Simulation summary

With r²SCAN, we obtain for Ru7Al3 (C2/m) (at p = 2 GPa) a DOS within ~0.2 eV of E_F of 0.708 states/eV per atom. With mBEEF, we obtain for Ta2Fe3Ni4 (C2/m) a DOS within ~0.2 eV of E_F of 0.687 states/eV per atom, a spin polarisation near the Fermi level of -43.23 % and a maximum spin magnetic moment on a single atom of 2.589 Bohr magnetons. With HSE06, we obtain for Mg4AuCu2Al (C2/m) (sheared by +1.5% between the [100] and [010] axes) a DOS within ~0.2 eV of E_F of 0.214 states/eV per atom. With mBEEF, we obtain for AcAuTeO6 (P312) (remark: doubtful: a missing or small moment may come from starting with too little spin, or none) a DOS within ~0.2 eV of E_F of 0.865 states/eV per atom. Calculations on HfAlGe (Cmcm) (under biaxial strain of +1.5% in the (001) plane) with LAK yield a DOS within ~0.2 eV of E_F of 0.384 states/eV per atom, an E_strain of 4.101 meV atom⁻¹ and a half-trace of the in-plane stress tensor (compression negative) of 2.446 GPa. Calculations on MnAl (Pm-3m) (+1.5% uniaxial strain along [111], other dimensions held) with TM yield a DOS within ~0.2 eV of E_F of 0.980 states/eV per atom, a mean Fermi velocity ⟨v_F⟩ of 2.737 10⁵ m/s, a spin polarisation near the Fermi level of -80.47 %, a maximum spin magnetic moment on a single atom of 1.915 Bohr magnetons, an E_strain of 2.210 meV atom⁻¹ and a longitudinal stress in uniaxial tension (+) or compression (−) of 5.176 GPa. Experimentally, unstrained MnAl (τ, P4/mmm) has an ordered moment of 1.94 μB (for Mn). With r²SCAN, we obtain for NiAl2Cu5 (Pmmm) a DOS within ~0.2 eV of E_F of 0.366 states/eV per atom. Calculations on LuPd5Al4 (P4/mmm) with LDA (VWN) (remark: doubtful) yield a DOS within ~0.2 eV of E_F of 0.386 states/eV per atom. With r²SCAN, we obtain for Zr2WSi2 (P4/mbm) a DOS within ~0.2 eV of E_F of 0.303 states/eV per atom. Calculations on RuAl3 (P63/mmc) with HSE06 yield a DOS within ~0.2 eV of E_F of 0.203 states/eV per atom. With WC, we obtain for Co3Ni (P-6m2) (at p = 16 GPa) a DOS within ~0.2 eV of E_F of 0.922 states/eV per atom, a mean Fermi velocity ⟨v_F⟩ of 3.118 10⁵ m/s, a spin polarisation near the Fermi level of -63.80 %, a maximum spin magnetic moment on a single atom of 1.595 Bohr magnetons and an orbital magnetic moment of the most magnetic element of 0.070 Bohr magnetons. With PBEsol, we obtain for CoCu (R-3m) (at p = 2 GPa) a DOS within ~0.2 eV of E_F of 0.987 states/eV per atom, a mean Fermi velocity ⟨v_F⟩ of 3.410 10⁵ m/s, a spin polarisation near the Fermi level of -64.75 %, a maximum spin magnetic moment on a single atom of 1.531 Bohr magnetons and a relative enthalpy ΔH vs. the P3m1 polymorph of 81.44 meV atom⁻¹.